First-principles data

r2SCAN+rVV10 gives PdSiS in P213, No. 198 a ΔHf of -0.54 eV per atom.

r2SCAN meta-GGA predicts that CeCmO4 in P21/m, No. 11 has a ΔHf of -3.23 eV per atom.

r2SCAN meta-GGA predicts that Be4Al4C2Se3S3 in Pmm2 has a ΔHf of -0.83 eV per atom.

DFT (PBEsol) predicts that CaLaAg2O4 in P4/mmm, No. 123 has a ΔHf of -1.73 eV per atom.